DFT results

Q: What does hybrid DFT (HSE06) give for a Ni substitutional on Y (NiY) in C-type Y2O3 (charge 0, spin 1/2, on the Y site with 6 O at a mean 2.28 Å, about Ci symmetry, nucleus: Y with 6 O at 2.20 to 2.35 Å, 4.0 Å from the atom with the most spin, mean of 2 alike) (remark: hardly checked against measurements for such a metal; the isotropic part lacks core polarization)?
A: The A_iso(⁸⁹Y) is -0.95 MHz and the ⁸⁹Y dipolar hyperfine coupling constant T (A∥ = A_iso + 2T) is -0.26 MHz.